Simulation summary

1. interstitial H in non-crystalline Ga-Zn oxide of metal ratio Ga:Zn = 1:2, 156-atom supercell, sample 5: HSE06 + transition-state theory with r2SCAN prefactors (remark: a learned potential made the glass; the activation energy is too high, to judge by measurements) log10 of the defect's diffusivity in cm²/s (at 100 °C, Fermi level at the conduction band minimum, with trapping at charge -1) -19.7, log10 of the defect's diffusivity in cm²/s (at 200 °C, Fermi level at the conduction band minimum, with trapping at charge -1) -15.9, log10 of the defect's diffusivity in cm²/s (at 300 °C, Fermi level at the conduction band minimum, with trapping at charge -1) -13.5
2. amorphous In-Zn oxide (In:Zn = 1:5), O atom (bonded to 4 Zn; 3.73 Å from the defect) at interstitial H (charge -1; as H on metal; nearest metals In at 1.8 Å, Zn at 2.7 Å, In at 2.8 Å, Zn at 2.9 Å and Zn at 2.9 Å): LAK on r2SCAN geometries (remark: such values missed their lab check; a learned potential made the glass; usually not the lowest form at this charge; includes a lasting rearrangement of the glass) quadrupole coupling C_Q of ¹⁷O 2.08 MHz
3. a-Al2SiO5, reaction Si-O + H2 → Si-H + H-O of one molecule with one Si-O bond, with the unreacted molecule near a typical 1.61 Å bond between the Si to be attacked (4 O neighbors) and the leaving O (2 Si neighbors, bond angle 144°): r2SCAN+rVV10 (remark: a learned potential made the glass) Bader charge of the attacked Si 3.25 e, Bader charge of the leaving O -1.64 e, Bader charge of the molecule's attacking H 0.00 e, Bader charge of the transferred H 0.00 e
4. Si–Ge bond cleavage in SiH2(OH)-GeH3 (SiGe cluster model) by HF2⁻ and NH4⁺ in aqueous solution, associative route in 1 M pre-associated etchant with 3 extra explicit solvent waters: ωB97M-V/SMD//B3LYP-D4 (remark: this method missed its lab check) electronic energy of the reactant complex relative to the separated reactants -34.2 kJ/mol, electronic energy of the first transition state relative to the separated reactants (Si-F forms and 2 H transfers) 6.0 kJ/mol, electronic energy of the first intermediate relative to the separated reactants (adduct) -21.1 kJ/mol, electronic energy of the second transition state relative to the separated reactants (Si-Ge breaks) -3.5 kJ/mol, electronic energy of the second intermediate relative to the separated reactants (with the bond broken and a new group on the center) -16.7 kJ/mol, electronic energy of the third transition state relative to the separated reactants (3 H transfers) 1.7 kJ/mol
5. bimolecular gas-phase abstraction step Cl + RhH(CO)4 → Rh(CO)4 + HCl: ωB97X-D3(BJ) Rh-H distance (reacting bond in the first reactant) 1.58 Å, Rh-H Mayer bond order (reacting bond in the first reactant) 0.78, Hirshfeld charge on the Rh in the first reactant 0.16 e
6. Al2SbAs (space group P-4m2), fluorine substituting for arsenic, atomically ordered alloy: G0W0 from r2SCAN + r2SCAN+rVV10 relaxation energies (remark: spin-orbit coupling matters here, and is left out; not converged with the cell's size; not checked against measurements) transition level above valence band (+2/0) 0.42 eV
7. Hf(NEtMe)4 adsorbed on α-cristobalite SiO2(101) with 4.9 F per nm², undissociated, 0.61 molecules/nm²: RPBE-D3//r2SCAN+rVV10 (remark: not checked against measurements) adsorption energy (negative if bound) -0.49 eV
8. amorphous gallium zinc oxide with an atomic Ga:Zn ratio of 2:1, Ga atom (bonded to 5 O; to 4 O without the defect; 2.98 Å from the defect) at interstitial H (charge -1; as H on metal; nearest metals Ga at 1.6 Å, Zn at 1.8 Å, Ga at 3.0 Å, Ga at 3.1 Å and Ga at 3.2 Å): HSE06 on r2SCAN geometries (remark: such values missed their lab check; a learned potential made the glass; usually not the lowest form at this charge; includes a lasting rearrangement of the glass) quadrupole coupling C_Q of ⁷¹Ga -16.6 MHz
9. amorphous InGaZnO4 with 6.9 OH per nm², surface Ga atom (bonded to 4 O, and to N of the adsorbate; 0.9 Å below the adsorbate-free surface's top heavy atom) beside the adsorbed product of the step O-W(NtBu)2(NMe2)* + H2O → O-W(NtBu)2(OH)* + HNMe2 (earlier: W(NtBu)2(NMe2)2 binds at O-H and loses NMe2 as HNMe2), coverage 0.86 per nm²: r2SCAN+rVV10 (remark: one small patch, and a learned potential made the glass; the surface is metastable, as it has a lower form; the product may have lower forms) shortest bond length Ga-O 1.87 Å, longest bond length Ga-O 2.01 Å, bond length Ga-N (to the adsorbate) 2.00 Å
10. Al(Me-amd)(CH3)2 adsorbed on Al-terminated RuAl(100), Me-amd: N,N'-dimethylacetamidinate: rev-vdW-DF2 (remark: this method missed its lab check on binding energies) harmonic free energy of adsorption at 10 Pa (200 °C) -0.09 eV, harmonic free energy of adsorption at 10 Pa (300 °C) 0.28 eV
11. LiF(100), ligand transfer F* + CH3OH → OCH3* + HF, which hands OCH3 to a top Li atom (originally bonded to 5 F), 1.18 nm² cell: RPBE//r2SCAN+rVV10 (remark: not checked against measurements) adsorption energy before reaction (negative if bound) -0.02 eV, reaction energy (from the separated reactants to the separated products) 1.27 eV, reaction energy (from the separated reactants to the adsorbed products, before desorption) 1.13 eV, desorption energy of the gaseous product 0.14 eV
12. clean Si(001)-(2×1) with one subsurface As atom just below the reaction site, reaction SiH2Cl2(g) → SiHCl2* + H* (dissociative adsorption) at the two atoms of one dimer (bare Si and bare Si), surface supercell of 2.36 nm²: RPBE//r2SCAN+rVV10 (remark: not checked against measurements) adsorption energy before reaction (negative if bound) 0.31 eV
13. perovskite SrTiO3 with 4 Sr replaced by Ca and 4 Ti by Zr in a supercell of 8 formula units, one special quasirandom structure, stress-free, space group P1, pseudo-cubic axes ordered a ≤ b ≤ c: r2SCAN+rVV10 (remark: not checked against measurements; the perovskite cell's tilts and polarity may come from its cation order; omits the quantum motion that keeps real SrTiO3 non-polar; includes local shifts around the defects) mean polar displacement of Ti along a 0.017 Å, mean polar displacement of Ti along b 0.045 Å, mean polar displacement of Ti along c 0.039 Å
14. Cl-doped 2H-MoS2 (P63/mmc) with 1% of S sites substituted (3.7×10²⁰ cm⁻³), bulk layered, fixed cell of the undoped crystal (r2SCAN+rVV10), periodic neutral dopants, mirror-only m site, SOC excluded: r2SCAN on r2SCAN+rVV10 geometries (remark: not checked against measurements; another form is close in energy, and other methods may prefer it) theoretical mean energy of the majority-spin impurity band in the gap (above the valence band edge) 0.64 eV, theoretical bottom of the majority-spin impurity band in the gap (above the valence band edge) 0.62 eV, theoretical top of the majority-spin impurity band in the gap (above the valence band edge) 0.66 eV, filling of the majority-spin impurity band in the gap 100 %, share on Cl of the majority-spin impurity band in the gap 9 %, share on Cl's neighbors of the majority-spin impurity band in the gap 62 %
15. ZnMgO2 (space group Pmc2_1), ruthenium substituting for magnesium, atomically ordered alloy: r2SCAN with HSE06 band edges (remark: less sure for a partly filled d or f shell; the host's gap may be too narrow) transition level above valence band (+2/+1) 1.70 eV, transition level below conduction band (+2/+1) 2.16 eV, transition level above valence band (+1/0) 2.94 eV, transition level below conduction band (+1/0) 0.92 eV
16. C (space group Fd-3m), carbon interstitial paired with a substitutional silicon dopant, net charge +1, C1 with pseudo-Cs symmetry: HSE06 at r2SCAN's lattice bond length C-C (the shortest at the defect) 1.298 Å
17. bixbyite In2O3 (space group Ia-3), interstitial hydrogen atom paired with carbon substituting for oxygen, net magnetization 1 μB (q = 0), 0 μB (q = -1): HSE06 + one-dimensional multiphonon theory (remark: one charge is never the lowest (negative U); the carrier changes its orbital on the way; such values missed their lab check badly, and real capture can be far faster) direct multiphonon capture cross-section at 300 K (electron capture at charge 0) 2.5e-17 cm², direct multiphonon capture cross-section at 150 K (electron capture at charge 0) 2.4e-18 cm², direct multiphonon capture cross-section at 450 K (electron capture at charge 0) 6.8e-17 cm², direct multiphonon capture coefficient at 300 K (electron capture at charge 0) 6.3e-10 cm³/s, activation energy of the capture cross-section near 300 K (electron capture at charge 0) 0.07 eV
18. reaction of S(O)2(OH)(OOH) with SiH2(OH)(AsH2) in water to give H2SO4 and SiH2(OH)(OAsH2), in pure water, 1 M undissociated molecules, continuum solvation only: DLPNO-CCSD(T)/CBS//B3LYP-D4 plus ωB97M-V/SMD solvation (remark: checked against only a few measurements) Gibbs energy of reaction at 25 °C -412.5 kJ/mol
19. adsorbate-free Ir (111) facet, C atom (bonded to 3 H and N; one of 6 alike) of intact adsorbed HfCp(NMe2)3, adsorbate coverage of 0.98 per nm²: PBEsol ΔSCF on r2SCAN+rVV10 geometries (remark: not checked against measurements; partly dissociated, with a bond stretched by over 18%) core-level C 1s binding-energy shift (relative to C bonded to 3 H and N in gaseous HfCp(NMe2)3, after adding the adsorbate-free surface's work function) -0.19 eV
20. rocksalt MgO, interstitial hydrogen atom, net magnetization 1 μB (q = 0), 0 μB (q = -1): HISS + one-dimensional multiphonon theory with HSE06 coupling (remark: one charge is never the lowest (negative U); such values missed their lab check badly, and real capture can be far faster) direct multiphonon capture cross-section at 300 K (electron capture at charge 0) 1.7e-14 cm²
21. splitting of chemisorbed CHOH into adsorbed HCO and a hydrogen adatom on Al-terminated Ni2Al3(10-11): harmonic transition-state theory on r2SCAN+rVV10//rev-vdW-DF2 (remark: the same calculation in rev-vdW-DF2 missed its lab check on barriers) log10 of the forward rate constant in s⁻¹ (200 °C) 7.0, log10 of the forward rate constant in s⁻¹ (300 °C) 8.0, log10 of the forward rate constant in s⁻¹ (400 °C) 8.7, log10 of the backward rate constant in s⁻¹ (300 °C, per site at unit coverages) -8.0
22. ScF3(100) surface at its five-coordinated site, reaction Sc(CF3COO)2* + F* → Sc vacancy + ScF(CF3COO)2(g) at a top Sc atom (originally bonded to 5 F), cell area 1.62 nm²: RPBE//r2SCAN+rVV10 (remark: not checked against measurements; a state may be metastable; includes a rearrangement of the surface; the vacancy's form may be peculiar to r2SCAN+rVV10) desorption energy of the etch product 3.89 eV
23. ferroelectric TaLiO3, lead substituting for tantalum: G0W0 from r2SCAN + r2SCAN relaxation energies (remark: spin-orbit coupling matters here, and is left out; a charge may not be stable; the host's gap is unsure; not converged with the cell's size; not checked against measurements) transition level above valence band (-1/-3) 3.85 eV
24. Mo3Si (space group Pm-3n), O atoms dispersed at random in the lattice interstices, defect-to-lattice-site ratio 3.1:100: PBEsol (remark: the interstitials may not be on their most stable site) density 9.07 g/cm³, volume change from the perfect crystal with as many sites (uncertain by 0.5 points or more) 2.1 %
25. AlN(0001) with 75% F coverage relative to the top-layer Al sites, N atom (bonded to 2 H and C, and to Al of the surface; donating 2 H bonds to F) of intact adsorbed aniline, adsorbate coverage of 1.00 per nm²: PBEsol ΔSCF on r2SCAN+rVV10 geometries (remark: not checked against measurements; the slab has an unscreened polarization field; a bond of the surface opens) core-level N 1s binding-energy shift (relative to N bonded to 2 H and C in gaseous aniline) 1.61 eV
26. Pca2₁ ZrO2 with 6.25% Sn on the cation sites, (111)-oriented film at 0% biaxial strain, single Zr30Sn2O64 special quasirandom structure: PBEsol (remark: not checked against measurements) mean static permittivity (at fixed strain) 26.2, static permittivity normal to the film (at fixed strain) 25.7, mean optical permittivity 5.50, static permittivity along the long axis a (at fixed strain) 22.1, static permittivity along b (at fixed strain) 28.2, static permittivity along the polar axis c (at fixed strain) 28.2
27. protolysis reaction WCl5(g) + CH3C(O)OH(g) → W(CH3C(O)O)Cl4(g) + HCl(g): ωB97X-D3(BJ) reaction entropy at 298 K and 1 bar -30.4 J/(mol K), zero-point contribution to the reaction enthalpy -11.2 kJ/mol
28. adsorbate-free Co (0001) facet, C atom (bonded to H, 2 C and Pt) of intact adsorbed Pt(MeCp)Me3, adsorbate coverage of 1.19 per nm²: r2SCAN ΔSCF on r2SCAN+rVV10 geometries (remark: not checked against measurements; at best metastable, as a reacted form is lower) core-level C 1s binding-energy shift (relative to C bonded to H, 2 C and Pt in gaseous Pt(MeCp)Me3, 1.43, 1.43 and 2.33 Å from its heavy neighbours, after adding the adsorbate-free surface's work function) -0.11 eV, initial-state part of the C 1s shift (relative to C bonded to H, 2 C and Pt in gaseous Pt(MeCp)Me3, 1.43, 1.43 and 2.33 Å from its heavy neighbours, after adding the adsorbate-free surface's work function) 1.85 eV, final-state (screening) part of the C 1s shift (relative to C bonded to H, 2 C and Pt in gaseous Pt(MeCp)Me3, 1.43, 1.43 and 2.33 Å from its heavy neighbours, after adding the adsorbate-free surface's work function) -1.96 eV
29. breakup of surface-bound C2H2 into an adsorbed CHC fragment and one hydrogen adatom on the scandium/silicon-terminated (010) face of ScSi (c the shortest axis, b the longest): optB88-vdW//rev-vdW-DF2 (remark: not checked against measurements) reaction energy (each species adsorbed separately) 0.07 eV
30. Ni3Si (space group Pm-3m), chromium substituting for nickel: optB86b-vdW on r2SCAN geometries (remark: not checked against measurements) solution energy (against bulk Cr and bulk Ni) 0.94 eV
31. CH2C(CH2)NC on nickel-terminated δ-Ni2Si(100) (axes b < a < c) with a pre-existing silicon coverage of 7.6 atoms per nm², A = 1.05 nm²: optB88-vdW//rev-vdW-DF2 (remark: the same calculation in rev-vdW-DF2 missed its lab check on clean surfaces) formation energy (against CH4(g), NH3(g) and H2(g)) 4.99 eV, change in adsorption energy from the clean surface (positive if weaker) 0.19 eV
32. O vacancy near the amorphous La2O3/amorphous SiO2 interface, 4-coordinated site (all La) in amorphous La2O3, 2.2 Å away from interface 2: HSE06 (remark: one site in one model; shallow levels aren't counted; a nearby site is lower; a lower state of another sort isn't counted; a lower structure may be missing) stable charge with the Fermi level at the VBM of amorphous La2O3 2 e, stable charge with the Fermi level at the CBM of amorphous La2O3 0.00 e